DFT results

With DD-PBE0 on r2SCAN geometries, we obtain for an interstitial Cu in organosilicate glass (SiCOH) with a methyl-to-Si ratio of 1 (ε_F = E_g/2, referenced to the VBM) (remark: not checked against measurements; the glass is a bond-switching model) a charge state with the lowest formation energy of 1 e.

Calculations on an extra Cu atom in amorphous InGaZnO4 (Fermi level at mid-gap) with DD-PBE0 on r2SCAN geometries (remark: not checked against measurements; a learned potential made the glass) yield a charge state with the lowest formation energy of 2 e.

Calculations on an additional Na atom dissolved in a-SiC:H (42% H) (ε_F = E_g/2, referenced to the VBM) with r²SCAN (remark: not checked against measurements; the glass is a bond-switching model) yield a charge state with the lowest formation energy of 1 e.

With r²SCAN, we obtain for Ir dissolved interstitially in amorphous silicon nitride SiN:H with 20% H (ε_F = E_g/2, referenced to the VBM) (remark: not checked against measurements; the glass is a bond-switching model; no lower charge was tried) a charge state with the lowest formation energy of -1 e.

With PBEsol on r2SCAN geometries, we obtain for an isolated La atom dissolved in sp²-bonded a-BN (ε_F = E_g/2, referenced to the VBM) (remark: not checked against measurements; the glass is a bond-switching model) a charge state with the lowest formation energy of 1 e.

With DD-PBE0 on r2SCAN geometries, we obtain for Cu dissolved interstitially in a-Si:H with 10% H (ε_F = E_g/2, referenced to the VBM) (remark: not checked against measurements; a learned potential made the glass) a charge state with the lowest formation energy of 1 e.

With r2SCAN+rVV10 on r2SCAN geometries, we obtain for Al interstitial in a-TeO₂ (ε_F = E_g/2, referenced to the VBM) (remark: not checked against measurements; a learned potential made the glass) a charge state with the lowest formation energy of 3 e.

With r²SCAN, we obtain for an extra Ca atom in hydrogenated amorphous carbon (a-C:H) with 36% H (Fermi level at mid-gap) (remark: not checked against measurements; the glass is a bond-switching model; charge or spin leaves the guest in some cells) a charge state with the lowest formation energy of 1 e.

Calculations on Rh substituting for Si at the Lomer dislocation in Si (Fd3̄m) (Burgers vector 1/2⟨110⟩, line along ⟨110⟩, glide plane (001), core structure: 5/7 ring, one defect per 15.4 Å of line) with HSE06 on r2SCAN geometries (remark: not checked against measurements; the crystal between the cell's cores is strongly sheared) yield a stable q (core site, E_F − E_V = E_g/2) of -1 e, a most stable charge state in the bulk with the Fermi level at mid-gap of 1 e, a Fermi level above the bulk VBM at which the defect at the core changes between charge states +1 and 0 of 0.29 eV, a Fermi level above the bulk VBM at which the defect at the core changes between charge states 0 and -1 of 0.32 eV, a (+1/0) transition level above the bulk valence band maximum for the defect in bulk material of 0.59 eV and a (0/-1) transition level above the bulk valence band maximum for the defect in bulk material of 0.88 eV.

With PBEsol on r2SCAN geometries, we obtain for an extra Al atom in amorphous Y2O3 (Fermi level at mid-gap) (remark: not checked against measurements; a learned potential made the glass) a charge state with the lowest formation energy of 3 e.

With HSE06 on r2SCAN geometries, we obtain for Ir interstitial in a-Al₂O₃ (ε_F = E_g/2, referenced to the VBM) (remark: not checked against measurements; a learned potential made the glass) a charge state with the lowest formation energy of 1 e.

With r²SCAN, we obtain for Li interstitial in a-Al₃O₃N (ε_F = E_g/2, referenced to the VBM) (remark: not checked against measurements; a learned potential made the glass) a charge state with the lowest formation energy of 1 e.

With HSE06 on r2SCAN geometries, we obtain for C self-interstitial at the C-core basal 30° Shockley partial in SiC (P6₃mc) (4H polytype, Burgers vector 1/3⟨1-100⟩, line along ⟨11-20⟩, glide plane (0001), core structure: glide set, with its core atoms paired along the line, one defect per 12.3 Å of line) (remark: not checked against measurements) a stable q (core site, E_F − E_V = E_g/2) of 0.00 e, a most stable charge state in the bulk with the Fermi level at mid-gap of 0.00 e, a Fermi level above the bulk VBM at which the defect at the core changes between charge states +2 and +1 of 0.51 eV, a Fermi level above the bulk VBM at which the defect at the core changes between charge states +1 and 0 of 1.28 eV, a (+2/+1) transition level above the bulk valence band maximum for the defect in bulk material of 0.99 eV and a (+1/0) transition level above the bulk valence band maximum for the defect in bulk material of 1.52 eV.

Calculations on H interstitial at the 30° Shockley partial dislocation in Ge (Fd3̄m) (Burgers vector 1/6⟨112⟩, line along ⟨110⟩, glide plane (111), core structure: glide set, with its core atoms paired along the line, one defect per 16.1 Å of line) with HSE06 on r2SCAN geometries (remark: not checked against measurements; an electronic state is unsure) yield a stable q (core site, E_F − E_V = E_g/2) of -1 e, a most stable charge state in the bulk with the Fermi level at mid-gap of 1 e, a Fermi level above the bulk VBM at which the defect at the core changes between charge states +1 and -1 of 0.35 eV and a (+1/-1) transition level above the bulk valence band maximum for the defect in bulk material of 0.47 eV.

With r2SCAN+rVV10 on r2SCAN geometries, we obtain for Ru interstitial in a-HfO₂ (ε_F = E_g/2, referenced to the VBM) (remark: not checked against measurements; a learned potential made the glass) a charge state with the lowest formation energy of 2 e.

With r²SCAN, we obtain for an extra La atom in hydrogenated amorphous silicon nitride (SiN:H) with 20% H (Fermi level at mid-gap) (remark: not checked against measurements; the glass is a bond-switching model; the guest binds to a flaw of the glass in some cells) a charge state with the lowest formation energy of 1 e.